Computed values

[HSE06 on r²SCAN geometries] a-InGaZnO4 at a low density of 4.75 g/cm³, O atom (bonded to 2 In and 1 Zn; 2.89 Å from the defect) at interstitial H (charge -1; as H on metal; nearest metals Ga at 1.7 Å, Zn at 1.7 Å, Zn at 3.4 Å, In at 3.6 Å and Zn at 3.6 Å) (remark: such values missed their lab check; a learned potential made the glass; usually not the lowest form at this charge): ¹⁷O QCC (C_Q) = 3.95 MHz